First-principles data

The etch step *AsH2 + *AsH → *As + AsH3(g) (AsH3 forming from AsH2 and a neighbouring AsH; once the site has reacted with 3 HBr) on bare (110)-oriented GaAs substrate (1.35 nm² cell) was studied in transition-state theory on HSE06-D3(BJ)//r2SCAN+rVV10 (remark: not checked against measurements; the initial surface may have a lower form; the products lie above the transition state), where its log10(k/s⁻¹) for barrier crossing at 25 °C equals 4.0, its log10(k/s⁻¹) for barrier crossing at 250 °C equals 7.6 and its log10(k/s⁻¹) for barrier crossing at 600 °C equals 9.6.

Within r2SCAN+rVV10, a shorted capacitor of polar (Pca21) HfO2 (001) between W(110) electrodes (8 cation planes thick, bcc W strained to fit the film, abrupt single-domain model, polarization counted from cubic fluorite, with 1/2 O removed and 1/2 N added for each outermost cation at its top interface, polarized toward the top interface, planes counted from the interface that the polarization points away from) (remark: not checked against measurements) is found to have a layer-resolved density of states at EF for cation layer 7 of 0.015 per eV per cation and a layer-resolved density of states at EF for cation layer 8 of 0.16 per eV per cation.

Within r2SCAN, an iron-on-gallium substitution paired with the lithium interstitial in monoclinic Ga2O3 (in its lowest form at each charge) (remark: not checked against measurements) is found to have a defect relaxation volume for q = 0 of 9.7 Å^3.

A surface O atom (bonded to 2 In, and to Mo of the adsorbate; 0.3 Å above the adsorbate-free surface's top heavy atom) beside intact adsorbed MoF6 on bare (111) surface of cubic bixbyite In2O3 (coverage 0.56 per nm²) was studied in HSE06 ΔSCF on r2SCAN+rVV10 geometries (remark: its lab check passed, but had no case like this; partly dissociated, with a bond stretched by over 18%; at best metastable, as a reacted form is lower; a bond of the surface opens), where its BE(O 1s) relative to E_vac of the surface prior to adsorption (single-line experimental calibration) equals 536.30 eV and its ΔBE(O 1s) vs. the substrate peak equals 1.40 eV.